Computed values

## bare Cu(111) surface, reaction MeSH → SMe* + H* (by S-H scission; MeSH = methanethiol), surface cell area 0.88 nm²
optB88-vdW//r2SCAN+rVV10 results
remark: not checked against measurements
adsorbed-product state energy with respect to the isolated reactants: -1.13 eV

## the reaction CH3NCH* → CH3N* + CH* on Al-terminated Al3Ti(110)
RPBE//rev-vdW-DF2 results
remark: not checked against measurements
ΔE of reaction with adsorbates at infinite separation: -0.87 eV